First-principles data

formula & space group & case & method & result \\
\hline
RbCaI3 & Pnma & temperature: 300 & Boltzmann equation in PET-MAD, on a structure that the potential relaxed and DFT didn't & share of the lattice thermal conductivity that is tunnelling between modes at 300 K by the Boltzmann equation in a learned potential 35 %; share of the heat-carrying phonons' scattering that is by four-phonon collisions at 300 K by the Boltzmann equation in a learned potential 21 %; free path beyond which half of the heat is carried at 300 K by the Boltzmann equation in a learned potential 2.3 nm \\
Cu$_2$ThP$_2$ & P-3m1, trigonal & temperature: 300 & Boltzmann equation in PET-MAD, on a structure that the potential relaxed and DFT didn't & share of the lattice thermal conductivity that is tunnelling between modes at 300 K by the Boltzmann equation in a learned potential 3 %; share of the heat-carrying phonons' scattering that is by four-phonon collisions at 300 K by the Boltzmann equation in a learned potential 19 %; free path beyond which half of the heat is carried at 300 K by the Boltzmann equation in a learned potential 20.4 nm \\
PbB$_2$S$_4$ & I422, tetragonal & temperature: 300 & Boltzmann equation in PET-MAD, on a structure that the potential relaxed and DFT didn't & share of the lattice thermal conductivity that is tunnelling between modes at 300 K by the Boltzmann equation in a learned potential 6 %; share of the heat-carrying phonons' scattering that is by four-phonon collisions at 300 K by the Boltzmann equation in a learned potential 12 %; free path beyond which half of the heat is carried at 300 K by the Boltzmann equation in a learned potential 12.6 nm \\
Li$_2$CsPS$_4$ & I-42m, tetragonal & temperature: 300 & Boltzmann equation in PET-MAD, on a structure that the potential relaxed and DFT didn't & share of the lattice thermal conductivity that is tunnelling between modes at 300 K by the Boltzmann equation in a learned potential 16 %; share of the heat-carrying phonons' scattering that is by four-phonon collisions at 300 K by the Boltzmann equation in a learned potential 11 %; free path beyond which half of the heat is carried at 300 K by the Boltzmann equation in a learned potential 8.3 nm \\
ytterbium(II) bromide & Pbcn, orthorhombic & temperature: 300 & Boltzmann equation in PET-OMat, on a structure that the potential relaxed and DFT didn't & share of the lattice thermal conductivity that is tunnelling between modes at 300 K by the Boltzmann equation in a learned potential 32 %; share of the heat-carrying phonons' scattering that is by four-phonon collisions at 300 K by the Boltzmann equation in a learned potential 13 %; free path beyond which half of the heat is carried at 300 K by the Boltzmann equation in a learned potential 3.1 nm \\
WTa$_2$Ba$_4$O$_{12}$ & R-3m, rhombohedral & temperature: 300 & Boltzmann equation in PET-MAD, on a structure that the potential relaxed and DFT didn't & share of the lattice thermal conductivity that is tunnelling between modes at 300 K by the Boltzmann equation in a learned potential 13 %; share of the heat-carrying phonons' scattering that is by four-phonon collisions at 300 K by the Boltzmann equation in a learned potential 8 %; free path beyond which half of the heat is carried at 300 K by the Boltzmann equation in a learned potential 11.5 nm \\
PtK$_2$ & Fm-3m, cubic & temperature: 300 & Boltzmann equation in PET-MAD, on a structure that the potential relaxed and DFT didn't & share of the lattice thermal conductivity that is tunnelling between modes at 300 K by the Boltzmann equation in a learned potential 3 %; share of the heat-carrying phonons' scattering that is by four-phonon collisions at 300 K by the Boltzmann equation in a learned potential 9 %; free path beyond which half of the heat is carried at 300 K by the Boltzmann equation in a learned potential 25.2 nm \\
layered LCO & - & temperature: 300 & Boltzmann equation in PET-MAD, on a structure that the potential relaxed and DFT didn't & share of the lattice thermal conductivity that is tunnelling between modes at 300 K by the Boltzmann equation in a learned potential 1 %; share of the heat-carrying phonons' scattering that is by four-phonon collisions at 300 K by the Boltzmann equation in a learned potential 15 %; free path beyond which half of the heat is carried at 300 K by the Boltzmann equation in a learned potential 22.6 nm \\
BeNaSb & P6$_3$/mmc, hexagonal & temperature: 300, grain: 50 & Boltzmann equation in PET-MAD, on a structure that the potential relaxed and DFT didn't & share of the lattice thermal conductivity that is tunnelling between modes at 300 K by the Boltzmann equation in a learned potential 0.0 %; share of the heat-carrying phonons' scattering that is by four-phonon collisions at 300 K by the Boltzmann equation in a learned potential 19 %; free path beyond which half of the heat is carried at 300 K by the Boltzmann equation in a learned potential 39.1 nm; mean lattice thermal conductivity in grains of 50 nm at 300 K by the Boltzmann equation in a learned potential 4.6 W/(m K) \\
rhombohedral CsIrS2 & R-3m & temperature: 300 & Boltzmann equation in PET-MAD, on a structure that the potential relaxed and DFT didn't & share of the lattice thermal conductivity that is tunnelling between modes at 300 K by the Boltzmann equation in a learned potential 2 %; share of the heat-carrying phonons' scattering that is by four-phonon collisions at 300 K by the Boltzmann equation in a learned potential 28 %; free path beyond which half of the heat is carried at 300 K by the Boltzmann equation in a learned potential 15.6 nm \\
Be$_2$Li$_2$AsP & P4/nmm, tetragonal & temperature: 300 & Boltzmann equation in PET-MAD, on a structure that the potential relaxed and DFT didn't & share of the lattice thermal conductivity that is tunnelling between modes at 300 K by the Boltzmann equation in a learned potential 4 %; share of the heat-carrying phonons' scattering that is by four-phonon collisions at 300 K by the Boltzmann equation in a learned potential 10 %; free path beyond which half of the heat is carried at 300 K by the Boltzmann equation in a learned potential 18.3 nm \\
Cs4AgGaTe4 & I222 & temperature: 300 & Boltzmann equation in PET-MAD, on a structure that the potential relaxed and DFT didn't & share of the lattice thermal conductivity that is tunnelling between modes at 300 K by the Boltzmann equation in a learned potential 19 %; share of the heat-carrying phonons' scattering that is by four-phonon collisions at 300 K by the Boltzmann equation in a learned potential 10 %; free path beyond which half of the heat is carried at 300 K by the Boltzmann equation in a learned potential 11.5 nm \\
TiPN3 & Amm2 & temperature: 300 & Boltzmann equation in PET-MAD, on a structure that the potential relaxed and DFT didn't & share of the lattice thermal conductivity that is tunnelling between modes at 300 K by the Boltzmann equation in a learned potential 1 %; share of the heat-carrying phonons' scattering that is by four-phonon collisions at 300 K by the Boltzmann equation in a learned potential 9 %; free path beyond which half of the heat is carried at 300 K by the Boltzmann equation in a learned potential 22.9 nm \\
NiSi$_5$P$_4$ & I-4, tetragonal & temperature: 300 & Boltzmann equation in PET-MAD, on a structure that the potential relaxed and DFT didn't & share of the lattice thermal conductivity that is tunnelling between modes at 300 K by the Boltzmann equation in a learned potential 0.0 %; share of the heat-carrying phonons' scattering that is by four-phonon collisions at 300 K by the Boltzmann equation in a learned potential 5 %; free path beyond which half of the heat is carried at 300 K by the Boltzmann equation in a learned potential 154.1 nm \\
Li3Y2Co9O18 & C2/m & temperature: 300 & Boltzmann equation in PET-MAD, on a structure that the potential relaxed and DFT didn't & share of the lattice thermal conductivity that is tunnelling between modes at 300 K by the Boltzmann equation in a learned potential 5 %; share of the heat-carrying phonons' scattering that is by four-phonon collisions at 300 K by the Boltzmann equation in a learned potential 8 %; free path beyond which half of the heat is carried at 300 K by the Boltzmann equation in a learned potential 21.4 nm \\
Ba2SrGeO & Pnma & temperature: 300 & Boltzmann equation in PET-MAD, on a structure that the potential relaxed and DFT didn't & share of the lattice thermal conductivity that is tunnelling between modes at 300 K by the Boltzmann equation in a learned potential 19 %; share of the heat-carrying phonons' scattering that is by four-phonon collisions at 300 K by the Boltzmann equation in a learned potential 8 %; free path beyond which half of the heat is carried at 300 K by the Boltzmann equation in a learned potential 10.4 nm \\